Simulation summary

An O atom (bonded to 2 In and 2 Zn; 2.96 Å from the defect) at interstitial H (charge -1; as a hydroxyl; nearest metals Zn at 2.4 Å, Zn at 2.6 Å, In at 2.7 Å, In at 2.8 Å and In at 2.8 Å) in amorphous indium-zinc oxide (2:1 In:Zn) was studied in LAK on r2SCAN geometries (remark: such values missed their lab check; a learned potential made the glass; it may ionize in a larger cell; metals trap two of the electrons, and in HSE06 such forms are almost never as stable as charge +1; the sign means little, as η is near 1), where its quadrupole coupling C_Q of ¹⁷O equals -1.96 MHz.